Ag$_{2}$BiSbSe$_{4}$ in P2/m; DFT (r2SCAN); formation energy per atom -0.3 eV per atom